DFT results

Crystal	Case	Theory	Remark	Transition-state energy relative to the separated reactants [eV]	Energy barrier with respect to the adsorbed state [eV]
amorphous SiO2 with 4.1 OH/nm²	reaction O-H* + Hf(NEtMe)4 → O-Hf(NEtMe)3* + HNEtMe (Hf(NEtMe)4 = tetrakis(ethylmethylamido)hafnium) at a full inhibitor layer of acetic acid (bound by AcOH + OH* → C2H3O2* + H2O; 3.4 per nm²), less one molecule per cell,, surface cell area 1.45 nm²	r2SCAN+rVV10	not checked against measurements; from a constrained structure, not a true saddle; one patch of a glass that a learned potential made; the slab has a lower form	-0.85	0.12